formula	symmetry	theory	result	experiment
C21H13N3O2	P-1	r2SCAN+rVV10	occupation n_2p per N atom 3.1; occupied N 2p band center relative to the valence band maximum -5.20 eV	-
NiMnSe4	P2/m	r2SCAN+rVV10	magnetic moment 0.5 μ_B/atom	-
Ba4Cu3In	Pmm2	r2SCAN	occupation n_5p per In atom 3.2; indium 5p band centre (filled states only, Fermi level at zero) -1.22 eV	-
C6H4HgN4S2	C2/c	r2SCAN+rVV10	shortest C–H distance 1.08 angstrom; shortest C–N distance 1.17 angstrom; shortest C–S distance 1.64 angstrom; shortest Hg–N distance 2.52 angstrom	-
Cu2BrCl	I-42d	r2SCAN	conduction-band effective mass 0.25 m_e	-
β-WO3	Pbcn	r2SCAN	theoretical density 7.13 g/cm³	density = 7160 kg/m³ (orthorhombic, 298 K)
La4NiCo3O12	P-1	r2SCAN+U	compression modulus 166 GPa	-
LaNiAg	Cmcm	r2SCAN	magnitude of the Ni quadrupole coupling constant 20.6 MHz; highest zero-field quadrupole resonance frequency of the Ni nuclei 10.7 MHz; main component Vzz of the EFG tensor at Ag -2.69 ×10²¹ V/m²; EFG asymmetry parameter η at the Ag site 0.34	-
Na3Mg2H7	I4/mmm	r2SCAN	mn* parallel to the (001) plane 0.40 m_e; effective mass of electrons along the crystallographic c axis 39 m_e	-
C13H15NO	P-1	r2SCAN+rVV10	energy above the hull (EAH) 104 meV per atom; cohesive energy 4.92 eV atom⁻¹; theoretical density 1.35 g/cm³	-
C8H6F8N4O8	P21/c	r2SCAN+rVV10	volume per atom 10 Å³ per atom	-
La2MgZr	P4/mmm	r2SCAN	magnitude of the Mg quadrupole coupling constant 0.848 MHz; highest zero-field quadrupole resonance frequency of the Mg nuclei 0.255 MHz; main component Vzz of the EFG tensor at Zr 4.38 ×10²¹ V/m²; EFG asymmetry parameter η at the Zr site 0.00; magnitude of the Zr quadrupole coupling constant 18.6 MHz; highest zero-field quadrupole resonance frequency of the Zr nuclei 5.59 MHz	-
SnS	Amm2	r2SCAN+rVV10	absorption cross section per unit volume of a small sphere in water from 400 to 700 nm 7.8 μm²/μm³; absorption cross section per unit volume of a small sphere in water from 700 to 1350 nm 1.1 μm²/μm³	-
Ba2RuRhSi2	P-4m2	r2SCAN+rVV10	occupation n_5p per Ba atom 6.0; barium 5p band centre (filled states only, Fermi level at zero) -13.93 eV; occupation n_4d per Ru atom 7.6; ruthenium 4d band centre (filled states only, Fermi level at zero) -2.42 eV; occupation n_4d per Rh atom 8.5; rhodium 4d band centre (filled states only, Fermi level at zero) -3.05 eV	-
C11H12F3NO2	P2_1	r2SCAN+rVV10	occupation n_2p per C atom 2.7; occupied C 2p band center relative to the valence band maximum -4.75 eV; occupation n_1s per H atom 0.7; occupied H 1s band center relative to the valence band maximum -5.47 eV; occupation n_2p per O atom 4.7; occupied O 2p band center relative to the valence band maximum -3.64 eV	-
Ba2NbF8	Cm	r2SCAN	average Bader volume per Ba atom 23.2 Å^3; average Bader volume per Nb atom 10.4 Å^3; average Bader volume per F atom 14.1 Å^3	-